According to r²SCAN, an In atom (with a share of the trapped electrons; neighbours O at 2.23, 2.31 and 2.32 Å; nearest metal Zn at 3.07 Å; 4.09 Å from the defect) at interstitial H (charge -1; as a hydroxyl; nearest metals Zn at 2.3 Å, In at 2.5 Å, Zn at 2.6 Å, In at 2.8 Å and In at 2.8 Å) in amorphous In-Ga-Zn-O (In:Ga:Zn = 2:1:3) (remark: a learned potential made the glass; it may ionize in a larger cell; metals trap two of the electrons, and in HSE06 such forms are almost never as stable as charge +1) has a number of s electrons gained within the atom's sphere on introducing the defect of 0.31.
According to r²SCAN, a Zn atom (with a share of the trapped electrons; neighbours O at 1.99, 2.00 and 2.02 Å; nearest metal Ga at 2.44 Å; 1.86 Å from the defect) at an O vacancy with one H 3.4 Å away (charge -1; as H on metal; the missing O was bonded to 3 In and 1 Ga; the metals nearest to the vacant site are Ga at 1.5 Å, Zn at 1.9 Å, Ga at 2.2 Å, Zn at 3.2 Å and Ga at 3.3 Å) in amorphous InGaZnO4 (remark: a learned potential made the glass; metals trap two of the electrons, and in HSE06 such forms are almost never as stable as charge +1) has a number of s electrons gained within the atom's sphere on introducing the defect of 0.08.
According to r²SCAN, an In atom (with a share of the trapped electrons; neighbours O at 2.07, 2.12, 2.14 and 2.16 Å; nearest metal In at 3.02 Å; 1.91 Å from the defect) at an O vacancy (charge 0; the missing O was bonded to 2 In and 2 Zn; nearest metals In at 1.8 Å, In at 1.9 Å, Zn at 2.0 Å, Zn at 2.6 Å and Ga at 3.7 Å) in amorphous In-Ga-Zn-O (In:Ga:Zn = 5:1:6) (remark: a learned potential made the glass) has a number of s electrons gained within the atom's sphere on introducing the defect of 0.05.
At the r²SCAN level, an In atom (with a share of the trapped electrons; neighbours O at 2.10, 2.20, 2.33 and 2.42 Å; nearest metal In at 2.78 Å; 1.88 Å from the defect) at an O vacancy (charge 0; the missing O was bonded to 3 In and 1 Ga; nearest metals In at 1.9 Å, In at 2.1 Å, In at 2.3 Å, Ga at 2.9 Å and Zn at 3.3 Å) in amorphous In-Ga-Zn oxide (In:Ga:Zn = 3:1:2) (remark: a learned potential made the glass) shows a number of s electrons gained within the atom's sphere on introducing the defect of 0.14.
At the r²SCAN level, a Ga atom (with a share of the trapped electrons; neighbours O at 1.85, 1.87 and 2.02 Å; nearest metal Ga at 2.55 Å; 1.7 Å from the defect) at an O vacancy (charge 0; the missing O was bonded to 2 Ga and 1 Zn; nearest metals Ga at 1.5 Å, Ga at 1.7 Å, Ga at 3.5 Å, Ga at 3.6 Å and Zn at 3.6 Å) in amorphous Ga-Zn oxide (Ga:Zn = 1:1) (remark: a learned potential made the glass; includes a lasting rearrangement of the glass) shows a number of s electrons gained within the atom's sphere on introducing the defect of 0.08.
According to r²SCAN, a Ga atom (with a share of the trapped electrons; neighbours O at 1.89, 1.91 and 1.93 Å; nearest metal Zn at 2.43 Å; 4.11 Å from the defect) at interstitial H (charge -1; as a hydroxyl; nearest metals In at 2.6 Å, Zn at 2.8 Å, In at 2.8 Å, In at 2.9 Å and In at 3.0 Å) in amorphous In-Ga-Zn oxide (In:Ga:Zn = 3:1:1) (remark: a learned potential made the glass; it may ionize in a larger cell; metals trap two of the electrons, and in HSE06 such forms are almost never as stable as charge +1; includes a lasting rearrangement of the glass) has a number of s electrons gained within the atom's sphere on introducing the defect of 0.12.
According to r²SCAN, an In atom (with a share of the trapped electrons; neighbours O at 2.07, 2.12, 2.30 and 2.40 Å; nearest metal In at 2.75 Å; 2.91 Å from the defect) at interstitial H (charge -1; as a hydroxyl; nearest metals Zn at 2.5 Å, In at 2.6 Å, Zn at 2.9 Å, In at 2.9 Å and Zn at 3.4 Å) in amorphous In-Ga-Zn oxide (In:Ga:Zn = 1:1:4) (remark: a learned potential made the glass; metals trap two of the electrons, and in HSE06 such forms are almost never as stable as charge +1; includes a lasting rearrangement of the glass) has a number of s electrons gained within the atom's sphere on introducing the defect of 0.10.
At the r²SCAN level, an In atom (with a share of the trapped electrons; neighbours O at 2.09, 2.22, 2.27 and 2.29 Å; nearest metal In at 2.86 Å; 2.52 Å from the defect) at interstitial H (charge -1; as a hydroxyl; nearest metals In at 2.5 Å, In at 2.6 Å, In at 2.8 Å, In at 3.0 Å and In at 3.3 Å) in amorphous indium-gallium oxide (3:1 In:Ga) (remark: a learned potential made the glass; it may ionize in a larger cell; metals trap two of the electrons, and in HSE06 such forms are almost never as stable as charge +1) shows a number of s electrons gained within the atom's sphere on introducing the defect of 0.15.
At the r²SCAN level, an In atom (with a share of the trapped electrons; neighbours O at 2.18, 2.20, 2.35 and 2.49 Å; nearest metal In at 2.78 Å; 4.08 Å from the defect) at interstitial H (charge -1; as a hydroxyl; nearest metals Ga at 2.3 Å, Ga at 2.5 Å, Ga at 2.5 Å, Ga at 2.6 Å and In at 3.0 Å) in amorphous indium-gallium oxide (1:2 In:Ga) (remark: a learned potential made the glass; metals trap two of the electrons, and in HSE06 such forms are almost never as stable as charge +1; includes a lasting rearrangement of the glass) shows a number of s electrons gained within the atom's sphere on introducing the defect of 0.16.
At the r²SCAN level, an In atom (with a share of the trapped electrons; neighbours O at 2.15, 2.17, 2.19 and 2.33 Å; nearest metal In at 2.78 Å; 1.99 Å from the defect) at an O vacancy holding one H (charge -1; as H on metal; the missing O was bonded to 2 In and 1 Zn; nearest metals In at 1.4 Å, In at 2.0 Å, Zn at 3.1 Å, Zn at 3.2 Å and In at 3.7 Å) in amorphous indium-zinc oxide (2:1 In:Zn) (remark: a learned potential made the glass; metals trap two of the electrons, and in HSE06 such forms are almost never as stable as charge +1; includes a lasting rearrangement of the glass) shows a number of s electrons gained within the atom's sphere on introducing the defect of 0.12.
At the r²SCAN level, a Ga atom (with a share of the trapped electrons; neighbours O at 1.86, 1.87 and 1.97 Å; nearest metal Ga at 2.39 Å; 2.34 Å from the defect) at interstitial H (charge -1; as a hydroxyl; nearest metals Ga at 2.3 Å, Zn at 2.5 Å, In at 2.6 Å, Ga at 3.1 Å and In at 3.1 Å) in amorphous In-Ga-Zn-O (In:Ga:Zn = 2:3:1) (remark: a learned potential made the glass; metals trap two of the electrons, and in HSE06 such forms are almost never as stable as charge +1; includes a lasting rearrangement of the glass) shows a number of s electrons gained within the atom's sphere on introducing the defect of 0.09.
According to r²SCAN, an In atom (with a share of the trapped electrons; neighbours O at 2.16, 2.19, 2.20 and 2.30 Å; nearest metal In at 2.77 Å; 4.82 Å from the defect) at interstitial H (charge -1; as a hydroxyl; nearest metals In at 2.4 Å, In at 2.5 Å, In at 2.5 Å, In at 2.6 Å and Ga at 3.0 Å) in amorphous indium-gallium oxide (2:1 In:Ga) (remark: a learned potential made the glass; metals trap two of the electrons, and in HSE06 such forms are almost never as stable as charge +1; includes a lasting rearrangement of the glass) has a number of s electrons gained within the atom's sphere on introducing the defect of 0.13.
According to r²SCAN, an In atom (with a share of the trapped electrons; neighbours O at 2.06, 2.13 and 2.15 Å; nearest metal In at 2.84 Å; 3.14 Å from the defect) at interstitial H (charge -1; as a hydroxyl; nearest metals Zn at 2.5 Å, Zn at 2.6 Å, In at 2.7 Å, In at 2.8 Å and In at 3.1 Å) in amorphous In-Ga-Zn-O (In:Ga:Zn = 1:3:6) (remark: a learned potential made the glass; metals trap two of the electrons, and in HSE06 such forms are almost never as stable as charge +1) has a number of s electrons gained within the atom's sphere on introducing the defect of 0.14.
According to r²SCAN, a Ga atom (with a share of the trapped electrons; neighbours O at 1.85, 1.90 and 1.94 Å; nearest metal Ga at 2.41 Å; 1.57 Å from the defect) at an O vacancy (charge 0; the missing O was bonded to 2 Ga and 1 Zn; nearest metals Ga at 1.4 Å, Ga at 1.6 Å, Zn at 2.3 Å, Ga at 2.8 Å and Ga at 3.2 Å) in amorphous gallium-zinc oxide (5:1 Ga:Zn) (remark: a learned potential made the glass) has a number of s electrons gained within the atom's sphere on introducing the defect of 0.10.
At the r²SCAN level, a Ga atom (with a share of the trapped electrons; neighbours O at 1.89, 1.89 and 1.96 Å; nearest metal Ga at 2.66 Å; 1.53 Å from the defect) at an O vacancy (charge 0; the missing O was bonded to 3 Ga; nearest metals Ga at 1.5 Å, Ga at 1.6 Å, Ga at 2.4 Å, In at 3.4 Å and Ga at 3.4 Å) in amorphous indium-gallium oxide (1:1 In:Ga) (remark: a learned potential made the glass) shows a number of s electrons gained within the atom's sphere on introducing the defect of 0.09.
At the r²SCAN level, a Ga atom (with a share of the trapped electrons; neighbours O at 1.85, 1.86 and 1.90 Å; nearest metal In at 2.60 Å; 3.16 Å from the defect) at interstitial H (charge -1; as a hydroxyl; nearest metals Ga at 2.6 Å, In at 2.7 Å, Ga at 2.8 Å, Ga at 2.9 Å and Ga at 3.2 Å) in amorphous indium-gallium oxide (1:5 In:Ga) (remark: a learned potential made the glass; metals trap two of the electrons, and in HSE06 such forms are almost never as stable as charge +1; includes a lasting rearrangement of the glass) shows a number of s electrons gained within the atom's sphere on introducing the defect of 0.08.